Relaxed structures from a DFT study of randomly placed interstitial O atoms in Mo3Si (Pm-3n); 3.1 per 100 lattice sites

They can include metastable forms, forms that only their symmetry keeps from distorting, and reference structures, such as a clean host or a free molecule. Many lattices were held, and may come from another functional. Learned potentials proposed many of the starting structures, and made any amorphous part.

A periodic cell (144 Mo, 6 O and 48 Si atoms), relaxed in PBEsol with the lattice free:
198
Lattice="0.0273 -9.8201 -9.7922 0.0086 -9.7699 9.7418 -14.6096 0.027 0.0142" pbc="T T T"
Si -9.712 -9.803 -9.749
Si -2.401 -12.186 -7.403
Si -12.11 -12.148 -7.354
Mo -6.069 -9.784 -7.373
Mo -3.598 -9.797 -7.439
Mo -1.167 -9.783 -7.38
Si -7.261 -12.227 -7.33
Mo -13.356 -9.756 -7.341
Mo -10.916 -9.771 -7.331
Mo -8.493 -9.782 -7.315
Si -7.288 -7.343 -7.326
Mo -4.802 -12.296 -6.169
Mo -14.558 -12.186 -6.118
Mo -9.689 -12.225 -6.121
Mo -9.717 -7.334 -6.055
Mo -4.87 -7.277 -6.126
Mo 0.008 -7.346 -6.141
Si -4.726 -9.584 -5.22
Mo -2.358 -11.073 -4.997
Si -14.565 -14.665 -4.868
Si -9.695 -14.68 -4.893
Mo -7.254 -13.457 -4.902
Mo -2.377 -13.492 -4.925
Mo -12.128 -13.445 -4.906
Mo -12.133 -11.017 -4.913
Mo -7.273 -11.012 -4.873
Si -9.696 -9.8 -4.9
Si 0.024 -9.802 -4.948
Mo -12.184 -8.582 -4.936
Mo -2.41 -8.593 -4.93
Mo -7.325 -8.527 -4.889
Mo -12.164 -6.108 -4.898
Mo -7.303 -6.093 -4.882
Mo -2.44 -6.122 -4.908
Si -9.744 -4.895 -4.854
O -5.265 -10.488 -3.901
Mo -0.065 -7.368 -3.752
Mo -4.754 -12.441 -3.726
Mo -9.682 -12.266 -3.699
Mo -14.569 -12.243 -3.691
Mo -9.726 -7.353 -3.661
Mo -4.86 -7.283 -3.669
Mo -3.561 -9.956 -2.63
Si -12.463 -7.101 -2.582
Si -6.93 -16.958 -2.467
Mo -13.348 -14.701 -2.456
Mo -10.922 -14.686 -2.458
Mo -8.491 -14.654 -2.459
Mo -6.021 -14.651 -2.472
Mo -3.575 -14.747 -2.461
Mo -1.165 -14.73 -2.47
Si -12.155 -12.301 -2.462
Si -2.38 -12.31 -2.487
Mo -10.978 -9.994 -2.539
Mo -13.385 -9.862 -2.521
Mo -1.208 -9.835 -2.544
Si -2.456 -7.341 -2.5
Mo -1.236 -4.884 -2.469
Si -7.296 -12.242 -2.419
Mo -8.52 -9.776 -2.406
Si -7.33 -7.272 -2.439
Mo -10.96 -4.851 -2.431
Mo -8.523 -4.853 -2.42
Mo -3.663 -4.873 -2.446
Mo -13.42 -4.791 -2.443
Mo -6.104 -4.834 -2.448
Si -7.296 -2.454 -2.432
Mo -6.178 -9.615 -2.298
O -11.154 -8.036 -2.061
Mo -14.584 -12.274 -1.256
Mo -4.854 -12.294 -1.259
Mo -0.034 -7.364 -1.289
Mo -4.762 -17.154 -1.225
Mo -14.562 -17.123 -1.213
Mo -9.718 -12.25 -1.243
Mo -4.946 -7.127 -1.194
Mo -14.602 -2.401 -1.222
Mo -9.734 -2.422 -1.208
Mo -4.86 -2.423 -1.232
Mo -9.825 -17.095 -1.113
Mo -9.574 -7.202 -1.096
O -4.523 -9.103 -1.043
Mo -2.382 -18.361 -0.059
Si -0.001 -9.96 -0.126
Mo -12.095 -8.573 -0.085
Mo -2.44 -8.624 -0.092
Mo -2.452 -6.113 -0.081
Si -0.007 -4.847 -0.06
Mo -7.249 -18.366 0.022
Mo -12.144 -18.326 -0.016
Mo -12.176 -15.881 -0.004
Mo -7.275 -15.903 -0.005
Mo -2.385 -15.93 -0.032
Si -9.713 -14.672 -0.014
Si -4.838 -14.704 -0.044
Si 0.028 -14.701 -0.027
Mo -12.144 -13.458 -0.016
Mo -7.278 -13.459 -0.009
Mo -2.411 -13.505 -0.03
Mo -2.415 -11.087 -0.042
Mo -12.142 -11.02 -0.027
Mo -7.309 -10.982 0.007
Si -9.698 -9.813 0.012
Mo -12.165 -6.032 -0.016
Mo -7.256 -6.027 0.04
Si -9.73 -4.819 0.025
Si -4.847 -4.805 0.015
Mo -2.42 -3.661 -0.027
Mo -12.174 -3.616 0.006
Mo -7.3 -3.623 0.02
Mo -12.167 -1.176 0.007
Mo -7.295 -1.199 0.018
Mo -2.42 -1.212 -0.028
Mo -7.34 -8.474 0.095
Si -4.98 -10.012 0.302
Mo -14.557 -7.753 0.983
Mo -9.726 -17.112 1.238
Mo -4.837 -17.115 1.182
Mo 0.031 -17.132 1.175
Mo -4.856 -12.319 1.213
Mo 0.022 -12.288 1.184
Mo -9.721 -12.247 1.205
Mo -9.683 -7.29 1.237
Mo -4.892 -7.263 1.24
Mo -14.597 -2.361 1.22
Mo -9.722 -2.399 1.234
Mo -4.86 -2.409 1.209
O -1.173 -6.692 2.168
O -13.396 -6.636 2.212
Si -12.142 -17.101 2.418
Si -2.415 -17.125 2.394
Mo -13.373 -14.666 2.425
Mo -10.93 -14.672 2.432
Mo -8.504 -14.678 2.431
Mo -6.073 -14.677 2.422
Mo -3.634 -14.681 2.406
Mo -1.2 -14.694 2.41
Si -12.158 -12.254 2.424
Si -2.418 -12.268 2.416
Si -7.294 -12.229 2.424
Mo -13.37 -9.868 2.394
Mo -1.212 -9.892 2.384
Mo -10.933 -9.834 2.416
Si -11.946 -7.508 2.432
Mo -3.641 -4.832 2.44
Mo -1.236 -4.68 2.45
Mo -8.521 -9.778 2.459
Mo -6.112 -9.77 2.517
Mo -3.641 -9.843 2.451
Si -2.65 -7.5 2.459
Si -7.296 -7.295 2.478
Mo -8.507 -4.854 2.461
Mo -6.071 -4.856 2.454
Mo -10.928 -4.806 2.466
Mo -13.34 -4.631 2.47
Mo 0.014 -12.271 3.637
Mo -9.722 -12.236 3.646
Mo -4.858 -12.237 3.652
Mo 0.01 -7.374 3.749
Mo -9.725 -7.303 3.671
Mo -4.887 -7.331 3.677
Si 0.012 -14.677 4.845
Mo -2.422 -13.452 4.848
Si -14.591 -9.769 4.831
Mo -7.274 -8.566 4.846
Si -4.857 -14.649 4.866
Mo -12.163 -13.428 4.862
Mo -7.3 -13.431 4.859
Mo -12.165 -10.991 4.863
Mo -7.295 -11.003 4.874
Mo -2.414 -11.016 4.862
Si -9.738 -9.787 4.859
Si -4.842 -9.786 4.89
Mo -2.41 -8.568 4.852
Mo -12.172 -8.531 4.855
Mo -12.183 -6.053 4.914
Mo -7.293 -6.085 4.888
Mo -2.408 -6.107 4.901
Si -4.845 -4.931 4.87
Mo -9.85 -7.3 6.009
Mo -9.727 -12.209 6.078
Mo -4.855 -12.211 6.075
Mo 0.012 -12.209 6.064
Mo -14.585 -7.326 6.133
Mo -4.787 -7.341 6.089
Si -12.146 -12.182 7.305
Si -2.419 -12.213 7.288
Mo -8.491 -9.887 7.31
Mo -10.959 -9.779 7.317
Mo -6.059 -9.799 7.308
Mo -3.625 -9.772 7.303
Mo -1.192 -9.772 7.287
Mo -13.376 -9.747 7.305
Si -2.387 -7.351 7.309
Si -12.155 -7.318 7.33
O -8.459 -7.875 7.352
Si -4.852 -9.757 9.724
Si -14.592 -9.729 9.743

A periodic cell (144 Mo, 6 O and 48 Si atoms), relaxed in PBEsol with the lattice free:
198
Lattice="4.9072 -9.789 4.8995 14.6252 4.8503 0.008 0.0016 4.8694 14.6468" pbc="T T T"
Mo 14.625 2.444 1.31
Mo 9.688 2.454 1.269
Si 2.432 -2.454 2.494
Si 7.328 -2.445 2.455
Mo 1.245 -0.006 2.476
Mo 3.656 0.006 2.466
Mo 6.084 -0.002 2.464
Mo 8.497 -0.001 2.512
Mo 13.395 -0.031 2.538
Si 7.275 2.434 2.465
Si 12.166 2.416 2.492
Mo 13.31 4.818 2.523
Mo 15.868 -0.061 2.605
Mo 10.929 0.031 2.627
Mo 9.757 -2.45 3.68
Mo 14.628 -2.472 3.694
Mo 4.891 -2.449 3.676
Mo 4.871 2.449 3.673
Mo 9.689 2.407 3.685
Mo 14.598 2.402 3.733
Si 14.788 5.165 4.732
Mo 7.36 -8.542 4.889
Mo 7.347 -6.089 4.902
Si 4.903 -4.857 4.893
Si 9.765 -4.877 4.899
Si 14.637 -4.913 4.911
Mo 2.47 -3.692 4.933
Mo 7.337 -3.664 4.9
Mo 12.195 -3.664 4.912
Mo 17.021 -3.714 4.894
Mo 17.071 -1.288 4.929
Mo 2.472 -1.243 4.893
Mo 7.316 -1.237 4.907
Mo 12.19 -1.236 4.931
Si 4.877 -0.011 4.896
Si 14.623 -0.044 4.95
Mo 2.491 1.237 4.902
Mo 7.283 1.195 4.908
Mo 7.288 3.634 4.882
Mo 11.975 3.634 4.888
Mo 12.179 -6.086 4.97
Si 9.736 -0.018 4.96
Mo 12.175 1.204 4.965
O 13.955 3.82 5.33
O 18.912 -4.167 5.67
Mo 9.756 -7.331 6.131
Mo 4.982 -7.157 6.111
Mo 9.764 -2.462 6.123
Mo 14.641 -2.491 6.136
Mo 4.897 -2.444 6.115
Mo 4.872 2.428 6.106
Mo 9.719 2.403 6.124
Mo 14.75 2.21 6.273
Si 7.356 -7.325 7.343
Mo 3.706 -4.879 7.34
Mo 8.558 -4.888 7.345
Si 7.341 -2.432 7.337
Mo 3.675 -0.01 7.333
Mo 6.102 -0.013 7.342
Si 2.443 2.436 7.303
Si 7.303 2.414 7.331
Mo 8.542 4.826 7.296
Mo 10.966 4.835 7.316
Mo 13.419 4.811 7.333
Mo 10.982 -4.899 7.352
Mo 13.398 -4.91 7.354
Mo 15.825 -4.941 7.377
Mo 6.157 -4.824 7.352
Si 2.499 -2.466 7.356
Si 12.201 -2.476 7.352
Si 17.067 -2.475 7.372
Mo 13.442 -0.07 7.379
Mo 15.903 -0.103 7.379
Mo 1.261 -0.017 7.363
Mo 8.54 -0.029 7.354
Mo 10.985 -0.043 7.364
Si 12.173 2.363 7.377
Mo 4.911 -7.226 8.506
Mo 4.88 2.424 8.544
Mo 9.745 2.398 8.549
Mo 14.623 7.27 8.517
Mo 9.769 -2.466 8.563
Mo 14.633 -2.505 8.576
Mo 4.912 -2.448 8.556
Mo 14.655 2.349 8.612
Mo 2.427 1.189 9.746
Mo 7.315 3.633 9.743
Mo 12.194 3.627 9.736
Mo 2.443 3.669 9.678
Si 9.759 4.836 9.738
Si 14.641 4.824 9.737
Mo 12.167 6.077 9.68
Mo 7.349 -6.109 9.779
Si 4.913 -4.888 9.774
Si 9.776 -4.911 9.786
Si 14.586 -4.926 9.787
Mo 7.356 -3.674 9.778
Mo 12.194 -3.707 9.788
Mo 17.037 -3.701 9.765
Mo 2.469 -1.267 9.769
Mo 12.207 -1.27 9.786
Mo 17.099 -1.278 9.786
Mo 7.338 -1.244 9.777
Si 14.655 -0.074 9.799
Si 4.884 -0.025 9.767
Si 9.771 -0.038 9.785
Mo 7.325 1.188 9.771
Mo 12.208 1.163 9.777
Mo 17.099 1.153 9.787
Mo 14.553 7.269 10.934
Mo 4.916 -7.333 10.991
Mo 4.929 -2.496 10.975
Mo 9.776 -2.474 10.999
Mo 14.64 -2.511 11
Mo 4.928 2.417 10.957
Mo 9.762 2.389 10.976
Mo 14.652 2.355 11.019
Si 2.199 2.656 11.948
Mo 13.304 4.924 12
Si 12.212 2.359 12.147
Mo 15.832 4.702 12.14
Mo 10.944 4.857 12.135
Mo 6.134 -4.91 12.204
Mo 8.567 -4.908 12.202
Mo 11.002 -4.925 12.22
Si 7.341 -2.468 12.214
Si 12.208 -2.501 12.209
Si 17.099 -2.526 12.191
Mo 3.662 -0.139 12.167
Mo 6.104 -0.051 12.197
Mo 10.996 -0.052 12.214
Mo 13.443 -0.088 12.218
Mo 15.903 -0.12 12.2
Mo 18.328 -0.078 12.214
Mo 8.546 -0.033 12.208
Si 17.132 2.345 12.217
Si 7.322 2.38 12.215
Mo 8.537 4.762 12.172
Mo 3.693 4.862 12.187
Si 12.166 7.293 12.191
Mo 6.091 4.709 12.275
O 3.119 1.682 12.957
Mo 4.9 -2.476 13.417
Mo 9.751 -2.462 13.44
Mo 14.646 -2.52 13.419
Mo 9.791 2.37 13.405
Mo 14.579 7.209 13.423
Mo 9.781 7.297 13.446
Mo 14.782 2.151 13.457
Mo 4.971 2.396 13.481
O 14.274 4.119 13.621
Si 0.183 4.616 14.359
Mo 12.253 -3.73 14.548
Mo 12.468 3.492 14.483
Si 9.474 5.004 14.5
Si 4.913 -4.915 14.633
Si 9.744 -4.938 14.627
Mo 7.338 -3.66 14.641
Mo 12.219 -1.255 14.605
Mo 17.101 -1.295 14.641
Mo 7.303 -1.217 14.632
Mo 12.239 1.135 14.647
Si 4.917 -0.056 14.687
Si 14.672 -0.126 14.683
Si 9.761 -0.007 14.655
Mo 17.12 1.128 14.662
Mo 7.343 1.21 14.658
Mo 7.329 3.644 14.681
Mo 17.113 3.576 14.741
Mo 2.466 3.676 14.749
Si 4.862 4.869 14.67
Mo 7.227 6.107 14.691
Mo 12.154 6.093 14.716
Mo 12.126 8.455 14.661
Mo 2.415 1.162 14.803
Si 14.734 5.01 15.011
O 10.855 4.406 15.295
Mo 4.907 -2.46 15.87
Mo 14.659 -2.495 15.867
Mo 9.66 -2.4 15.858
Mo 14.702 2.322 15.917
Mo 4.912 2.423 15.892
Mo 9.791 2.408 15.887
O 11.469 -3.232 16.394
Mo 6.136 -4.839 17.031
Si 7.351 -2.453 17.092
Mo 15.874 -0.058 17.12
Mo 18.293 -0.079 17.082
Mo 3.671 -0.021 17.128
Mo 6.121 -0.011 17.102
Mo 8.54 -0.007 17.091
Mo 10.978 -0.003 17.113
Mo 13.437 0.016 17.103
Si 12.222 2.409 17.115
Si 17.103 2.372 17.127
Si 12.419 -2.24 17.346
Mo 4.932 -2.395 18.275
Mo 9.709 -2.43 18.362

A periodic cell (144 Mo, 6 O and 48 Si atoms), relaxed in PBEsol with the lattice free:
198
Lattice="-0.0099 -9.7673 -9.7703 0.0498 -9.7837 9.7867 -14.6129 -4.8579 -0.0406" pbc="T T T"
Mo -9.761 -12.19 -8.58
Mo -4.888 -12.194 -8.563
Mo -13.401 -14.619 -7.39
Mo -8.54 -14.61 -7.356
Si -12.193 -12.188 -7.37
Si -7.326 -12.183 -7.359
Mo -3.699 -9.764 -7.395
Mo -1.262 -9.774 -7.436
Mo -6.131 -9.749 -7.369
Mo -10.971 -14.622 -7.344
Si -2.46 -12.209 -7.345
Mo -14.615 -12.122 -6.179
Mo -0.029 -12.257 -6.139
Mo -9.759 -12.178 -6.143
Mo -4.872 -12.215 -6.121
Si -0.162 -9.579 -5.197
Mo -2.492 -8.546 -5.063
Mo -7.335 -13.424 -4.965
Mo -2.477 -11.042 -4.963
Mo -7.377 -10.947 -5.027
Si -4.875 -9.741 -4.977
Mo -7.327 -8.525 -4.95
Mo -2.445 -6.088 -4.982
Mo -12.255 -18.263 -4.91
Mo -12.201 -15.825 -4.887
Mo -7.312 -15.813 -4.903
Si -4.858 -14.668 -4.903
Si -9.784 -14.62 -4.893
Mo -2.398 -13.488 -4.905
Mo -12.151 -13.363 -4.924
Mo -12.169 -10.953 -4.92
Si -14.597 -9.746 -4.92
Si -9.758 -9.749 -4.926
O -14.163 -15.341 -3.933
Mo -9.763 -17.053 -3.682
Mo -4.842 -17.072 -3.667
Mo -0.07 -12.439 -3.653
Mo -4.743 -12.316 -3.706
Mo -14.579 -12.152 -3.706
Mo -9.757 -12.197 -3.685
Mo -9.75 -7.302 -3.707
Mo -4.91 -7.305 -3.712
O -6.55 -11.49 -3.216
Si -2.318 -7.357 -2.834
Mo -1.342 -9.736 -2.686
Mo -3.705 -9.801 -2.562
Mo -13.381 -19.597 -2.47
Si -2.42 -17.156 -2.455
Si -7.289 -17.1 -2.46
Mo -8.513 -14.693 -2.474
Mo -3.631 -14.694 -2.453
Si -2.454 -12.273 -2.474
Mo -13.382 -9.735 -2.474
Mo -10.971 -9.737 -2.468
Mo -8.574 -9.677 -2.458
Si -12.152 -7.297 -2.456
Si -7.35 -7.276 -2.485
Mo -6.092 -4.853 -2.471
Mo -3.657 -4.821 -2.477
Mo -10.961 -19.55 -2.388
Mo -8.5 -19.522 -2.404
Si -12.132 -17.126 -2.42
Mo -1.229 -14.754 -2.427
Mo -6.077 -14.667 -2.441
Mo -10.956 -14.615 -2.401
Si -12.18 -12.162 -2.45
Mo -6.149 -9.623 -2.441
Mo -1.213 -4.869 -2.441
Mo -13.291 -14.554 -2.272
Si -7.522 -12.415 -2.212
Mo -4.973 -7.252 -1.274
O -2.956 -7.276 -1.282
Mo -14.546 -17.295 -1.245
Mo -9.723 -17.086 -1.225
Mo -4.853 -17.105 -1.226
Mo 0.029 -17.137 -1.211
Mo -9.796 -12.175 -1.209
Mo -4.788 -12.243 -1.19
Mo -14.538 -12.142 -1.223
Mo -14.599 -7.305 -1.248
Mo -9.745 -7.289 -1.248
O -0.418 -10.461 -1.024
Si -4.884 -9.783 -0.082
Mo -12.137 -23.193 -0.021
Mo -12.144 -20.766 -0.009
Mo -7.278 -20.754 -0.001
Si -14.581 -19.579 -0.016
Si -9.711 -19.538 -0.016
Si -4.84 -19.538 -0.007
Mo -12.144 -18.322 -0.002
Mo -7.284 -18.309 -0.01
Mo -2.405 -18.328 -0.01
Mo -12.113 -15.863 0.034
Mo -7.281 -15.886 -0.011
Mo -2.417 -15.892 -0.008
Si -4.849 -14.668 -0.01
Si -9.697 -14.64 -0.001
Mo -2.413 -13.468 -0.011
Mo -12.158 -10.954 -0.004
Mo -7.315 -10.965 -0.017
Mo -2.39 -11.009 -0.022
Si -14.592 -9.729 -0.028
Si -9.744 -9.736 -0.042
Mo -12.174 -8.513 -0.02
Mo -7.295 -8.501 -0.043
Mo -12.171 -6.081 -0.021
Mo -7.31 -6.065 -0.025
Si -9.745 -4.859 -0.027
Si -4.888 -4.834 -0.006
Mo -7.32 -3.632 -0.024
Mo -2.426 -3.62 0.019
Mo -2.439 -1.2 -0.021
Mo -12.115 -13.382 0.075
Mo -7.269 -13.446 0.053
Mo -2.411 -8.603 0.116
Mo -2.394 -5.964 0.133
Si -14.446 -14.456 0.287
Mo -14.54 -17.136 1.231
Mo -9.707 -17.084 1.202
Mo -4.849 -17.094 1.201
Mo 0.037 -17.117 1.213
Mo -9.712 -12.191 1.234
Mo -4.827 -12.217 1.224
Mo -14.58 -12.135 1.227
Mo -9.746 -7.287 1.188
Mo -4.884 -7.298 1.199
Mo -0.004 -2.447 1.229
Mo -3.659 -9.752 2.23
Mo -8.539 -9.711 2.29
Mo -6.097 -9.739 2.333
Mo -13.355 -19.53 2.424
Mo -10.932 -19.531 2.417
Mo -8.524 -19.516 2.388
Si -12.119 -17.085 2.445
Si -7.276 -17.089 2.423
Si -2.408 -17.092 2.382
Mo -6.046 -14.652 2.441
Mo -1.178 -14.667 2.436
Mo -8.479 -14.649 2.442
Mo -3.617 -14.643 2.43
Si -7.253 -12.212 2.434
Si -2.36 -12.237 2.421
Mo -13.372 -9.741 2.421
Mo -10.97 -9.732 2.394
Si -12.186 -7.286 2.419
Si -7.312 -7.262 2.4
Si -2.419 -7.324 2.438
Mo -6.087 -4.855 2.423
Mo -3.638 -4.87 2.438
Mo -13.322 -14.655 2.522
Mo -10.891 -14.637 2.462
Si -12.159 -12.184 2.461
Mo -1.174 -9.817 2.504
Mo -1.193 -4.888 2.481
Mo -9.699 -17.089 3.645
Mo -4.843 -17.083 3.631
Mo -9.719 -12.263 3.644
Mo -4.888 -7.274 3.624
Mo -9.776 -7.24 3.62
Mo -14.532 -17.11 3.667
Mo -4.791 -12.227 3.684
Mo 0.011 -7.357 3.697
O -3.818 -10.173 4.207
O -8.599 -9.878 4.298
Mo -12.111 -18.312 4.875
Mo -12.121 -15.878 4.886
Mo -7.27 -15.891 4.869
Si -14.568 -14.657 4.904
Si -9.691 -14.655 4.891
Si -4.812 -14.65 4.867
Mo -7.228 -13.474 4.879
Mo -2.329 -13.471 4.892
Mo -12.133 -13.434 4.89
Mo -7.148 -11.117 4.925
Mo -12.188 -11.008 4.873
Mo -2.409 -8.579 4.861
Mo -7.297 -8.425 4.856
Mo -2.421 -6.162 4.873
Si 0.01 -4.968 4.895
Mo -2.208 -11.136 5.002
Si -10.07 -9.689 5.073
Si -5.139 -9.617 5.09
Mo -14.487 -17.12 6.123
Mo -9.709 -12.228 6.101
Mo 0.021 -7.385 6.129
Mo -4.779 -12.268 6.155
Mo -13.33 -14.657 7.312
Mo -10.902 -14.648 7.32
Mo -8.471 -14.643 7.318
Si -12.142 -12.223 7.318
Si -7.266 -12.203 7.331
Si -2.348 -12.231 7.373
Mo -6.063 -9.781 7.395
Mo -3.599 -9.785 7.351
Mo -1.155 -9.804 7.357
Mo -9.703 -12.215 8.539
Mo -4.831 -12.215 8.567
Si -14.551 -14.652 9.724

A periodic cell (144 Mo, 6 O and 48 Si atoms), relaxed in PBEsol with the lattice free:
198
Lattice="-0.0213 -9.7824 -9.7742 0.035 -9.783 9.7749 -14.6201 -4.8811 -0.042" pbc="T T T"
Mo -9.774 -12.22 -8.583
Mo -4.903 -12.22 -8.576
Mo -13.417 -14.654 -7.397
Mo -10.984 -14.656 -7.351
Mo -8.552 -14.645 -7.361
Si -12.209 -12.218 -7.374
Si -7.339 -12.217 -7.367
Si -2.473 -12.223 -7.358
Mo -6.145 -9.778 -7.374
Mo -3.713 -9.786 -7.398
Mo -1.271 -9.789 -7.44
Mo -0.038 -12.264 -6.147
Mo -9.777 -12.208 -6.15
Mo -4.886 -12.239 -6.133
Mo -0.011 -7.272 -6.141
Si -0.173 -9.582 -5.203
Mo -2.504 -8.556 -5.062
Mo -7.353 -13.451 -4.975
Mo -7.396 -10.975 -5.04
Mo -2.487 -11.047 -4.969
Si -4.89 -9.762 -4.979
Mo -7.346 -8.556 -4.951
Mo -2.457 -6.1 -4.98
Mo -12.264 -18.295 -4.924
Mo -12.214 -15.858 -4.899
Mo -7.323 -15.841 -4.911
Si -9.799 -14.652 -4.898
Si -4.876 -14.684 -4.903
Mo -2.41 -13.48 -4.914
Mo -12.164 -13.392 -4.929
Mo -12.191 -10.98 -4.924
Si -14.624 -9.771 -4.929
Si -9.781 -9.774 -4.93
O -14.167 -15.364 -3.949
Mo -9.78 -17.084 -3.694
Mo -4.854 -17.101 -3.676
Mo -0.073 -12.437 -3.66
Mo -4.757 -12.323 -3.714
Mo -14.597 -12.179 -3.712
Mo -9.778 -12.223 -3.695
Mo -9.769 -7.327 -3.709
Mo -4.924 -7.335 -3.707
O -6.578 -11.524 -3.232
Si -2.325 -7.371 -2.829
Mo -1.352 -9.754 -2.696
Mo -3.717 -9.816 -2.563
Mo -13.4 -19.622 -2.48
Si -7.313 -17.128 -2.472
Mo -8.532 -14.72 -2.484
Mo -6.092 -14.694 -2.451
Mo -3.645 -14.707 -2.464
Si -2.462 -12.286 -2.484
Si -12.2 -12.189 -2.455
Mo -13.408 -9.758 -2.484
Mo -10.993 -9.761 -2.475
Mo -8.593 -9.702 -2.465
Si -12.178 -7.325 -2.464
Si -7.361 -7.307 -2.483
Mo -6.105 -4.875 -2.472
Mo -1.231 -4.868 -2.452
Mo -3.673 -4.828 -2.484
Mo -10.985 -19.578 -2.4
Mo -8.526 -19.556 -2.414
Si -12.153 -17.153 -2.431
Si -2.429 -17.157 -2.447
Mo -1.238 -14.755 -2.432
Mo -10.979 -14.644 -2.411
Mo -6.162 -9.661 -2.444
Mo -13.315 -14.582 -2.276
Si -7.543 -12.441 -2.219
Mo -14.606 -22.029 -1.262
Mo -14.566 -17.32 -1.251
Mo -9.757 -7.314 -1.254
Mo -4.98 -7.287 -1.271
O -2.96 -7.277 -1.276
Mo -9.746 -17.115 -1.237
Mo -4.877 -17.128 -1.242
Mo -4.8 -12.266 -1.208
Mo -14.558 -12.169 -1.231
Mo -9.817 -12.201 -1.221
Mo 0 -2.447 -1.217
O -0.465 -10.468 -1.004
Si -9.758 -9.758 -0.052
Si -4.897 -9.812 -0.083
Mo -12.166 -23.228 -0.035
Mo -12.17 -20.798 -0.022
Mo -7.307 -20.785 -0.015
Si -14.606 -19.613 -0.03
Si -9.738 -19.565 -0.028
Si -4.867 -19.563 -0.022
Mo -12.17 -18.351 -0.014
Mo -7.309 -18.338 -0.024
Mo -2.426 -18.348 -0.022
Mo -12.141 -15.892 0.023
Mo -7.304 -15.914 -0.022
Mo -2.437 -15.909 -0.017
Si -9.721 -14.67 -0.013
Si -4.872 -14.697 -0.025
Mo -7.292 -13.475 0.041
Mo -2.432 -13.488 -0.02
Mo -12.176 -10.976 -0.015
Mo -7.329 -10.993 -0.025
Mo -2.4 -11.031 -0.026
Si -14.607 -9.751 -0.039
Mo -12.187 -8.535 -0.028
Mo -7.307 -8.53 -0.04
Mo -12.18 -6.104 -0.027
Mo -7.314 -6.09 -0.027
Si -9.749 -4.878 -0.026
Si -4.893 -4.852 -0.011
Mo -7.321 -3.653 -0.026
Mo -2.431 -3.62 0.008
Mo -2.442 -1.204 -0.026
Mo -12.132 -13.408 0.066
Mo -2.469 -8.624 0.126
Mo -2.398 -5.964 0.131
Si -14.465 -14.463 0.268
Mo -14.571 -17.168 1.216
Mo -9.733 -17.111 1.191
Mo -4.871 -17.121 1.188
Mo 0.015 -17.129 1.203
Mo -4.852 -12.255 1.201
Mo -9.733 -12.217 1.218
Mo -14.599 -12.15 1.222
Mo -9.755 -7.307 1.181
Mo -4.888 -7.32 1.209
Mo -0.007 -2.444 1.221
Mo -6.089 -9.788 2.34
Mo -3.677 -9.82 2.261
Mo -8.55 -9.744 2.288
Mo -13.386 -19.558 2.407
Mo -10.963 -19.558 2.403
Mo -8.554 -19.543 2.374
Si -12.15 -17.11 2.431
Si -7.302 -17.122 2.408
Si -2.431 -17.114 2.373
Mo -10.914 -14.665 2.449
Mo -8.503 -14.683 2.428
Mo -6.07 -14.687 2.427
Mo -3.638 -14.682 2.411
Mo -1.204 -14.679 2.423
Si -2.404 -12.258 2.413
Si -12.171 -12.201 2.449
Si -7.287 -12.243 2.414
Mo -13.382 -9.757 2.413
Mo -10.975 -9.752 2.383
Si -12.192 -7.305 2.411
Si -7.314 -7.291 2.391
Si -2.418 -7.326 2.432
Mo -6.085 -4.874 2.422
Mo -3.638 -4.874 2.434
Mo -13.344 -14.672 2.506
Mo -1.18 -9.81 2.481
Mo -1.195 -4.879 2.476
Mo -14.576 -17.131 3.644
Mo -9.73 -17.115 3.632
Mo -4.872 -17.108 3.619
Mo -9.74 -12.291 3.63
Mo -4.861 -12.318 3.646
Mo -9.777 -7.255 3.611
Mo -4.886 -7.259 3.626
Mo 0.017 -7.34 3.699
O -8.594 -9.839 4.298
O -3.713 -9.833 4.267
Mo -12.152 -18.334 4.856
Mo -12.151 -15.902 4.871
Mo -7.301 -15.926 4.858
Si -14.597 -14.685 4.888
Si -9.721 -14.681 4.882
Si -4.846 -14.692 4.863
Mo -12.158 -13.454 4.879
Mo -7.269 -13.51 4.874
Mo -2.375 -13.475 4.869
Mo -7.2 -11.156 4.892
Mo -2.291 -11.123 4.926
Mo -12.194 -11.024 4.862
Mo -2.318 -8.487 4.904
Mo -7.258 -8.429 4.853
Mo -2.407 -6.115 4.874
Si 0.019 -4.95 4.892
Si -10.072 -9.723 5.064
Si -5.167 -9.75 5.088
Mo -14.544 -17.136 6.092
Mo -4.807 -12.261 6.108
Mo -14.572 -12.247 6.094
Mo -9.728 -12.245 6.09
Mo -13.354 -14.679 7.295
Mo -10.928 -14.674 7.309
Mo -8.496 -14.669 7.309
Si -12.145 -12.242 7.312
Si -7.283 -12.222 7.316
Si -2.384 -12.223 7.33
Mo -3.612 -9.79 7.348
Mo -1.174 -9.799 7.342
Mo -6.083 -9.787 7.39
Mo -9.717 -12.233 8.53
Mo -4.852 -12.224 8.543
Si -14.572 -14.677 9.708
